Computed values

rev-vdW-DF2 predicts that hexagonal SiTe (P63/mmc) has a calculated electronic band gap of 0.00 eV. When SiTe (amorphous) is measured, the optical gap is 1.24 eV (mobility edge to mobility edge transition, pump-probe reflectivity).
AM05 gives monoclinic SnSi2Ge3N8 (Pm) a m_h* (harmonic average over directions) of 1.408 m₀.
HSE06 predicts that VPt3 (Pm-3m) has a magnetic moment per atom of 0.38 μB per atom. Experiment gives it a saturation moment per atom of 0.0253 μB (Cu3Au type, atomically ordered).
PBEsol+DMFT predicts that hexagonal Zr3Ti3CoSe2 (P-62m) has a largest long-lived d-shell local moment in the paramagnetic state of 0.170 μB, an instantaneous d-shell moment (maximum over sites) of 1.625 μB and a quasiparticle mass enhancement of 1.151.
r2SCAN predicts that tetragonal Ba2Sr2InGa3Al4 (I4mm) (+1.5% shear strain between [110] and [001]) has an electronic DOS in a window of about ±0.4 eV centered on the Fermi energy of 0.290 states/eV per atom, an E(ε) − E(0) of 0.501 meV per atom and a σ_shear of 0.390 GPa.
r2SCAN predicts that triclinic Zn3HgW2O8 (P1) (+1.2% uniaxial strain along [001]) has an E(ε) − E(0) of 0.326 meV per atom and a uniaxial stress σ (positive in tension) of 0.624 GPa.
SevenNet-l3i5 (machine-learned potential) gives Hf2GaC (R-3m) a lowest q = 0 optical phonon frequency ν_opt (minus sign if imaginary) of 103.2 cm-1.
r2SCAN predicts that orthorhombic Ag2HgGeS2Te2 (Fmm2) has a ρ_calc of 6.060 g/cm³, an average nearest-neighbor distance of 2.468 angstrom, a unit-cell edge length a of 8.447 angstrom, a lattice parameter b of 8.779 angstrom, a unit cell dimension c of 11.95 angstrom and a mean Ge-site bond distance (CN = 4) of 2.423 angstrom.